First-principles data

According to r2SCAN+rVV10 on r2SCAN geometries, cleavage through a sheet of Al on Ir sites in the (111) plane of Ir [Fm-3m] (3.91 Al per nm² or 1 per 4 primitive cells of the plane, neutral cell, cut between atomic planes 2.22 Å apart) (remark: the same calculation in r2SCAN missed its lab check) has a relaxed ΔW_sep per Al atom (bulk-to-surface E_seg, negative if embrittling) of -0.15 eV and a relative shift of the relaxed separation work from the pure-crystal value of -1.5 %.